Calculated properties

We ran a collision-limit estimate on r2SCAN-D4//PBE0-D3(BJ) on the gas-phase reaction SnCl2(OH)2 → SnCl(OH)2 + Cl (remark: not checked against measurements) and found that its upper-limit estimate of log10(k∞ / s⁻¹) at T = 200 °C is -21.7, its upper-limit estimate of log10(k∞ / s⁻¹) at T = 300 °C is -15.0 and its upper-limit estimate of log10(k∞ / s⁻¹) at T = 400 °C is -10.3.
When the gas-phase reaction ScCl2(NCO) → ScCl2 + NCO is calculated with a collision-limit estimate on ωB97M-V//PBE0-D3(BJ) (remark: not checked against measurements), the upper-limit estimate of log10(k∞ / s⁻¹) at T = 200 °C is -36.0, the upper-limit estimate of log10(k∞ / s⁻¹) at T = 300 °C is -26.6 and the upper-limit estimate of log10(k∞ / s⁻¹) at T = 400 °C is -19.9.
When the gas-phase reaction SnH3Cl → SnH3 + Cl is calculated with a collision-limit estimate on ωB97M(2)//PBE0-D3(BJ) (remark: not checked against measurements), the upper-limit estimate of log10(k∞ / s⁻¹) at T = 200 °C is -26.2, the upper-limit estimate of log10(k∞ / s⁻¹) at T = 300 °C is -18.8 and the upper-limit estimate of log10(k∞ / s⁻¹) at T = 400 °C is -13.5.
We ran a collision-limit estimate on PBE0-D3(BJ) on the gas-phase reaction BMe2(acac) → BMe(acac) + Me (acac: acetylacetonato) (remark: not checked against measurements) and found that its upper-limit estimate of log10(k∞ / s⁻¹) at T = 200 °C is -5.1, its upper-limit estimate of log10(k∞ / s⁻¹) at T = 300 °C is -1.0 and its upper-limit estimate of log10(k∞ / s⁻¹) at T = 400 °C is 1.9.